First-principles data

Crystal	Space group	Case	Functional	Remark	Result
tetragonal Rh4HfLa2Ge3	P-4m2	neutral Hf_i, vs. pure elements, 30 atoms/cell	DFT-r2SCAN	-	defect formation enthalpy ΔHf 3.26 eV
orthorhombic ordered In0.6Al0.4As0.8Sb0.2	Imm2	-	DFT-PBEsol	-	arithmetic mean of the Voigt and Reuss shear moduli 29.00 GPa; Young's modulus E in the Hill approximation 74.62 GPa; VRH Poisson's ratio 0.286; empirically estimated Vickers hardness 4.379 GPa; vL (polycrystal) 4.392 km/s
trigonal NbZrCAs	P-3m1	-	r²SCAN+D3(BJ)-ATM	-	DOS near EF (about ±0.4 eV) 0.217 states/eV per atom
VInO4-V	-	Zn_In, 1-in-4 replacement	TM	-	total magnetic moment per cell 1.001 μB; maximum local spin moment 0.128 μB
monoclinic Ti5TaO12	C2/m	S_O (site 2 of 5), 1-in-24 replacement	DFT-r2SCAN	-	DOS near EF (about ±0.4 eV) 0.485 states/eV per atom
YHBrI	-	free-standing 2D crystal	vdW-DF2	doubtful	E_vac − E_VBM 6.41 eV
(001)-oriented orthorhombic IrMoTi3 surface	Cmcm	d_slab = 4.4 Å	DFT-r2SCAN	-	electron work function 4.32 eV
trigonal MnTi6P2	P31m	vanadium dopant on a titanium site (12-fold site), 1-in-18 replacement	DFT-PBEsol	-	substitutional energy 0.06 eV
monoclinic WPO4F	C2/c	neutral Vac_F, vs. pure elements, 28 atoms/cell	DFT-PBEsol	-	defect formation enthalpy ΔHf 1.92 eV
orthorhombic V2TaSi6	C222	-	PET-OMAD-S (machine-learned potential)	-	V/N 13.1 Å^3/atom
monoclinic RbO2F2	C2/m	-	DFT-HSE06	-	DOS near EF (about ±0.2 eV) 0.595 states/eV per atom
tetragonal ordered Hf0.5Ti0.5CuGe2	P4mm	neutral Cu_Ti, 32-atom supercell	DFT-r2SCAN	-	DOS near EF (about ±0.4 eV) 0.361 states/eV per atom
orthorhombic Al4GaLa2Si	Amm2	-	PET-MAD-S 1.6 (machine-learned potential)	-	arithmetic mean of the Voigt and Reuss shear moduli 38.09 GPa; Young's modulus E in the Hill approximation 93.75 GPa; maximum phonon frequency at Γ (simulation cell) 296.4 1/cm; La2GaAl5–La2GaSi5 mixing energy (Amm2 endmembers as reference) -19.67 meV per atom; VRH Poisson's ratio 0.231; vL (polycrystal) 4.845 km/s
(10-10)-oriented hexagonal Zn3PdY3Si2 surface	P-62m	d_slab = 5.9 Å	DFT (LDA)	-	computed energy gap 0.00 eV
tetragonal Al2Ni2PtCo	P4mm	-	DFT-r2SCAN	-	incompressibility 186 GPa
(010)-oriented monoclinic CoCeC2 surface	Cc	d_slab = 10.4 Å	r²SCAN+rVV10	doubtful: it includes the strain energy of another functional's geometry	E_surf 1.71 J/m^2
monoclinic Zr3Co2Si4	C2/m	Sc_Zr (13-fold site), 1-in-9 replacement	DFT-PBEsol	-	DOS near EF (about ±0.4 eV) 0.590 states/eV per atom
(010)-oriented monoclinic ZnCaBa surface	C2/m	d_slab = 4.4 Å	r²SCAN+SOC	-	electron work function 2.43 eV
(11-20)-oriented rhombohedral InMg2N surface	R-3m	d_slab = 9.6 Å	TM	-	DOS near EF (about ±0.2 eV) 0.291 states/eV per atom
Ni4In6BiSb	Amm2	-	optPBE-vdW	-	DOS near EF (about ±0.4 eV) 0.486 states/eV per atom
Zr2Ni12Si7	P-3	Ga substituting for Si (6-fold site), 1 in 14	r²SCAN-L	doubtful: the average over energy may be far from the value at the Fermi level itself, and can even change the other way	DOS near EF (about ±0.4 eV) 0.534 states/eV per atom
(11-20)-oriented hexagonal CuBa2LiP2 surface	P-6m2	d_slab = 8.6 Å	DFT-HSE06	-	computed minimum direct band gap 1.428 eV
tetragonal Pd9MnCa2	P4/mmm	-	DFT-PBEsol	-	DOS near EF (about ±0.4 eV) 0.824 states/eV per atom; spin polarization near the Fermi level -0.26 %; maximum local spin moment 3.866 μB
NbMo4Cr	P4/mmm	-	MACE-MPA-0 (machine-learned potential)	-	E_f -0.01 eV per atom